We ran r2SCAN meta-GGA on Sc2AuS (space group No. 63) and found that its formation energy is -1.47 eV per atom.